Calculated properties

| Crystal | Method | Remark | Unrelaxed W_sep [J/m²] | Vertical distance between the monolayer and the surface [angstrom] | Contact work function [eV] | Vacuum level change (sheet-covered minus bare surface) [eV] |
|---|---|---|---|---|---|---|
| ML BiOCl supported on RuO2 (110) | r²SCAN+rVV10 | the sheet didn't stay whole | 0.540 | 1.89 | 5.49 | -0.322 |
| monolayer Bi2Se3 on Nb2CS2 | r²SCAN+rVV10 | - | 0.278 | 3.29 | 5.62 | -0.121 |